Crystal & System & Theory & Wall width 2ξ of a tanh profile [Å] \\
\hline
LiNbO$_{3}$ (space group R3c), 180° domain boundary on (10$\bar{1}$0) & the X wall, at -1% biaxial strain across the polar axis & r2SCAN & 2.0 \\